DFT results

1. α-quartz silica (P3_221): SevenNet-l3i5 (machine-learned potential) energy relative to the I-42d structure 9.97 meV/atom
2. cubic magnesium indium selenide (MgIn2Se4) (Fd-3m): r²SCAN+D3(BJ) (remark: doubtful: it includes the strain energy of another functional's geometry) energy relative to the I-42d structure -43.07 meV/atom
3. tetragonal cadmium tin arsenide (CdSnAs2) (P-4m2): r²SCAN+D3(BJ) (remark: doubtful: it includes the strain energy of another functional's geometry) energy relative to the I-42d structure 25.44 meV/atom
4. tetragonal copper gallium diselenide (CuGaSe2) (P4/mmm): r²SCAN (remark: doubtful: it includes the strain energy of another functional's geometry) energy relative to the I-42d structure 272.6 meV/atom
5. trigonal sodium tetrasulfide (NaS2) (P-3m1): r²SCAN+rVV10 (remark: doubtful: it includes the strain energy of another functional's geometry) energy relative to the I-42d structure 948.7 meV/atom
6. 2H-SnS2 (P-3m1): GGA-PBE (remark: doubtful: it includes the strain energy of another functional's geometry) energy relative to the I-42d structure -63.20 meV/atom
7. tetragonal silver indium selenide (AgInSe2) (I4_1/amd): LDA (remark: doubtful: it includes the strain energy of another functional's geometry) energy relative to the I-42d structure 29.14 meV/atom
8. orthorhombic LiAgF2 (Pmn2_1): r²SCAN (remark: doubtful: it includes the strain energy of another functional's geometry) energy relative to the I-42d structure -11.57 meV/atom
9. tetragonal copper indium telluride (CuInTe2) (P4/mmm): GGA-PBE (remark: doubtful: it includes the strain energy of another functional's geometry) energy relative to the I-42d structure 244.8 meV/atom
10. tetragonal germanium disulfide (GeS2) (P4_2/nmc): r²SCAN+D3(BJ) (remark: doubtful: it includes the strain energy of another functional's geometry) energy relative to the I-42d structure 26.40 meV/atom
11. rhombohedral silver indium sulfide (AgInS2) (R-3m): PET-OMat-S (machine-learned potential) energy relative to the I-42d structure 90.75 meV/atom
12. tetragonal zinc germanium arsenide (ZnGeAs2) (P-4m2): r²SCAN (remark: doubtful: it includes the strain energy of another functional's geometry) energy relative to the I-42d structure 26.54 meV/atom